First-principles data

H-passivated Ge(110) slab, one H per top Ge atom, with 8.8 H per square nanometre adsorbed on it (1.36 nm² surface cell) was studied in r2SCAN+rVV10 (remark: a rebuilt layer, which a real surface needn't reach; from a provisional projection), where its ICOHP_avg,before of retained Ge–Ge back bonds for surface Ge that ends up bonded to 1 added H equals -5.28 eV and its ICOHP_avg,after of retained Ge–Ge back bonds for surface Ge coordinated by 1 added H equals -5.37 eV.